Simulation summary

EuLiTeF (P4/nmm) was studied in HSE06, where its theoretical band gap equals 2.60 eV. W<sub>3</sub>NbSe<sub>8</sub> (P-6m2, No. 187) was studied in GFN1-xTB (tight binding) (remark: without LO-TO splitting), where its highest-frequency Γ mode without LO–TO splitting equals 309 1/cm. Within HSE06, Hf4BO3 (Pm-3m) (on the lattice of Hf4BN3) is found to have a theoretical band gap of 0.00 eV. Within r2SCAN+SOC, Ag<sub>3</sub>TlGa<sub>2</sub>S<sub>6</sub> (I-4, No. 82) (remark: doubtful: it includes the strain energy of another functional's geometry) is found to have a formation energy from the elements of -0.51 eV per atom. PbSrPBr (R3m) (+1% uniaxial strain along [1-100]) was studied in r2SCAN, where its theoretical band gap equals 1.70 eV. Within revTPSS, Sb2Ga3As5 (Imm2) (remark: doubtful: it includes the strain energy of another functional's geometry) is found to have a formation energy from the elements of -0.10 eV per atom. Within r2SCAN, CuRh<sub>5</sub>Al<sub>9</sub> (R3, No. 146) (at 3 gigapascals) is found to have a lattice constant a of 7.143 angstrom, a unit-cell edge length c of 15.21 angstrom, a density of 6.088 g/cm³, an average nearest-neighbour interatomic distance of 2.479 angstrom, a shortest Cu–neighbor distance in the first coordination shell of 2.512 angstrom and a longest Cu–neighbour distance in the first coordination sphere of 2.784 angstrom. Within PBEsol, OsRhPtNi (Pmmm) is found to have a cell volume per atom of 13.3 A^3/atom.